DFT results

TiSnS₄ (P3̄m1, trigonal) by LDA (remark: without LO-TO splitting) => ω_max(Γ) 376 cm⁻¹
CuPt-ordered InGaSb₂ by PET-OMAD-S (machine-learned potential) (remark: without LO-TO splitting) => ω_max(Γ) 201 cm⁻¹